Simulation summary

the reaction Ni(CH2CHCH2)2* → Ni(CH2CHCH2)(CH2CHCH)* + H* on Ni-terminated δ-Ni2Si(100) (axes b < a < c) by harmonic transition-state theory on optB88-vdW//rev-vdW-DF2 (remark: the same calculation in rev-vdW-DF2 missed its lab check on barriers) → log10 of the forward rate constant in s⁻¹ at 200 °C 5.4, log10 of the forward rate constant in s⁻¹ at 300 °C 6.7, log10 of the forward rate constant in s⁻¹ at 400 °C 7.7
gaseous PtHMe(cod), name: (1,5-cyclooctadiene)hydrido(methyl)platinum by r2SCAN-D4//ωB97X-D3(BJ) (remark: not checked against measurements; the ion is at best metastable) → VDE of the anion 0.26 eV
gas-phase ion-pair formation e⁻ + B(NH2)(NHtBu)2 → B(NHtBu)2⁺ + NH2⁻ + e⁻ by PBE0-D3(BJ)//ωB97X-D3(BJ) (remark: not checked against measurements) → Eth (thermochemical, 0 K) 9.32 eV
6 Re atoms clustered on an α-cristobalite SiO2(101) surface having 4.9 single surface hydroxyls (one OH per Si) per nm² by r2SCAN+rVV10 (remark: this method missed its lab check; reactions weren't searched for, so a lower one may exist) → energy of the configuration with broken surface bonds relative to the lowest-energy intact one -2.24 eV